Simulation summary

Compound, Symmetry, Theory, Formation enthalpy [eV/atom]
monoclinic Y2Mo4O15, "P21/c, monoclinic", r²SCAN, -2.61